Formula; Space group; Case; expt.; Functional; Remark; Result
aluminum tantalate (1 0 0); I4̄m2; t_film = 3.8 Å; -; MACE-MPA-0 (machine-learned potential); -; γ_surf 0.77 J/m^2
Zr₅AuSn₃; P6₃/mcm; -; -; GGA-PBEsol; -; density of electronic states g(E) within roughly 0.4 eV on either side of the Fermi level 0.777 states/eV per atom
Nb; Im-3m; (001) surface, 8.2 Å film; -; GGA-PBE; doubtful; density of electronic states g(E) within roughly 0.2 eV on either side of the Fermi level 0.890 states/eV per atom
Mg₄AsBr₄Cl; P6̄; -; -; HSE06; -; calculated bandgap 2.84 eV
Ag₂In₃ (0001); P3̄m1; t_film = 11.7 Å; -; r²SCAN; -; calculated bandgap 0.00 eV
Sr-122 (1 0 1); I4/mmm; t_film = 11.1 Å; -; GGA-PBEsol; -; "average nearest-neighbor distance ⟨dNN⟩ 2.443 Å; slab thickness d between the centres of the outermost atoms 10.29 Å; shortest interatomic contact 2.259 Å"
MgPbSeTe; R3m; neutral Te vacancy, 28-atom cell, from the pure elements; -; TPSS; doubtful: it includes the strain energy of another functional's geometry; formation energy E_f 1.90 eV
corundum-type indium(III) oxide (0001); -; t_film = 12.1 Å; In2O3 (Ia-3): electron affinity = 4.45 eV; revPBE+D3(BJ); -; electron affinity 4.87 eV
RuPdSi4; R-3m; neutral Si vacancy (10-fold site), 24-atom cell; -; GGA-PBE; -; density of electronic states g(E) within roughly 0.4 eV on either side of the Fermi level 0.443 states/eV per atom
ordered MgS₀.₅Se₀.₅ (112̄0); R3m; t_film = 8.3 Å; -; LDA; -; ionization potential 6.45 eV
ordered In₀.₆Ga₀.₄P; I4̄m2; -; -; r2SCAN+rVV10; -; "hole effective mass mh* harmonically averaged over directions 0.194 m0; G_VRH 40.83 GPa; modulus of elasticity (Hill average) 104.1 GPa; elastic modulus C11 139.4 GPa; elastic modulus C12 31.48 GPa; elastic modulus C13 59.08 GPa"
YSc₄N₅; I4/m; -; -; GGA-PBE; doubtful: it includes the strain energy of another functional's geometry; formation enthalpy -1.84 eV/atom
germanium; P3̄m1; neutral lattice vacancy (V_Ge), biaxially strained by +1.5% in the (0001) plane, cell of 36 atoms; -; GGA-PBEsol; -; "net spin magnetisation per cell 0.005 Bohr magnetons; max. atomic spin moment ms 0.000 Bohr magnetons"
Mg2GeSiN4; P21; Fe substituting for Si, 1 in 4; -; GGA-PBEsol; -; "net spin magnetisation per cell 4 Bohr magnetons; max. atomic spin moment ms 2.973 Bohr magnetons"
W₂MoGeSi₅ (0 1 0); Fmm2; t_film = 20.4 Å; -; LDA; -; vacuum work function 4.57 eV
lanthanum hexaboride (1 1 0); Pm3̄m; t_film = 11.7 Å; -; GGA-PBE; doubtful: it includes the strain energy of another functional's geometry; γ_surf 2.79 J/m^2
H2Al2SO3; -; neutral S vacancy in a sheet, 32-atom cell, from the pure elements; -; GGA-PBEsol; -; formation energy E_f 0.44 eV
SnHfPtSe₆; -; two-dimensional crystal; -; GGA-PBEsol; -; electron affinity 4.83 eV
PbGeBr₂I₂; P2/m; two-dimensional crystal, 2-layer slab; -; rVV10; -; cleavage energy 0.26 J/m^2
In₄Sn₃Pb; I4̄2m; aluminum substituting for lead (Al_Pb), site fraction 1/4; -; LDA; -; density of electronic states g(E) within roughly 0.4 eV on either side of the Fermi level 0.553 states/eV per atom
YNiO3; Pnma; neutral O vacancy (4-fold site), 40-atom cell, from the pure elements; -; r²SCAN; doubtful: it includes the strain energy of another functional's geometry; formation energy E_f 2.81 eV
ordered In₀.₅Ga₀.₅S₀.₅Se₀.₅; P6̄m2; neutral sulfur vacancy (V_S), pure-element reservoirs, 32-atom supercell; -; r2SCAN+D3(BJ); -; formation energy E_f 2.63 eV
Hf₅AlN₈; Pm; closely spaced dopants; -; MACE-MPA-0 (machine-learned potential); -; E(pair) − E(isolated defects) 0.943 eV
Cu₃In₂AlO₆ (1 0 0); C2/m; t_film = 7.1 Å; -; GGA-PBE; -; ionization potential 5.59 eV
InGaO₃; Cm; neutral antisite indium on the gallium sublattice (In_Ga) (6-fold site), pure-element reservoirs, 30-atom supercell; -; GGA-PBEsol; -; formation energy E_f 0.62 eV
InSe; Pnnm; -; -; GGA-PBEsol; -; volume per atom 25.5 Å3/atom
Ti3HfCN3; P4/mmm; -; -; GGA-PBE; -; density of electronic states g(E) within roughly 0.4 eV on either side of the Fermi level 0.395 states/eV per atom
Hf₃ZrTi₂C₃N₃; P31m; -; -; GGA-PBEsol; -; volume per atom 11.2 Å3/atom
ordered In₀.₅Al₀.₅P₀.₅Sb₀.₅ (112̄0); P3m1; t_film = 8.5 Å; -; GGA-PBE; -; electron affinity 3.94 eV
In₂AlAs₂Sb (1 0 0); Imm2; t_film = 8.7 Å; -; GGA-PBE; -; electron affinity 3.95 eV
Al2GaAs3; Cc; -; -; GFN1-xTB (tight binding); -; "G_VRH 28.54 GPa; modulus of elasticity (Hill average) 74.46 GPa; highest zone-center phonon frequency of the computed cell 335.9 cm-1; νH 0.305; theoretical Vickers hardness (Hv, empirical model) 4.309 GPa; longitudinal sound velocity vl (polycrystalline) 4.859 km/s"
Cu₂Zn; I4/mmm; -; -; WC; -; density of electronic states g(E) within roughly 0.2 eV on either side of the Fermi level 0.297 states/eV per atom